DFT results

Task: estimate the LAK on r2SCAN geometries result for an O atom (bonded to 1 In and 3 Zn at 1.94 to 2.14 Å) in underdense amorphous InGaZnO4 of density 5.24 g/cm³ (defect-free, melt-quenched sample 6) (remark: such values missed their lab check; a learned potential made the glass).
Answer: quadrupole coupling C_Q of ¹⁷O 2.33 MHz

Q: What does transition-state theory on rev-vdW-DF2//r2SCAN+rVV10 give for the reaction [C2H5O]* + HfCp(NMe2)3 → NMe2* + [C2H5O]Hf(C5H5)(NMe2)2 (HfCp(NMe2)3 = (cyclopentadienyl)tris(dimethylamido)hafnium) at a full inhibitor layer of ethanol (bound by EtOH → C2H5O* + ½ H2; 5.7 per nm²), less one molecule per cell, on bare Ru(0001) (1.57 nm² cell, gas at 10 Pa) (remark: not checked against measurements; from a constrained structure, not a true saddle; the products lie above the transition state; the separated products may be too high; with estimated vibrations)?
A: The log10 of the net rate per site in s⁻¹, ignoring competing reactions (150 °C) is -11.8, the log10 of the net rate per site in s⁻¹, ignoring competing reactions (250 °C) is -10.9 and the log10 of the net rate per site in s⁻¹, ignoring competing reactions (350 °C) is -10.2.

Task: estimate the RPBE//r2SCAN+rVV10 result for the reaction AlCl3(g) → AlCl2* + Cl* (dissociative adsorption) at the two atoms of one dimer (bare Si and bare Si) on otherwise Cl-covered Si(001)-2×1 (2.36 nm² cell) (remark: not checked against measurements).
Answer: adsorption energy before reaction (negative if bound) -0.82 eV and reaction energy (from the separated reactants to the product) -0.88 eV

Q: What does r2SCAN ΔSCF on r2SCAN+rVV10 geometries give for a C atom (in C8H21HfO4; bonded to 3 H and C; C-C 1.51 Å; one of 2 alike) of reacted Hf(OEt)4 (turned into C8H21HfO4 (with H from the slab, on O)) on α-cristobalite SiO2(101) surface with 4.9 single silanol groups per nm² (adsorbate coverage of 0.61 per nm²) (remark: not checked against measurements; other products may be lower)?
A: The core-level C 1s binding-energy shift (relative to C bonded to 3 H and C in gaseous Hf(OEt)4) is -0.02 eV, the initial-state part of the C 1s shift (relative to C bonded to 3 H and C in gaseous Hf(OEt)4) is 0.54 eV and the final-state (screening) part of the C 1s shift (relative to C bonded to 3 H and C in gaseous Hf(OEt)4) is -0.56 eV.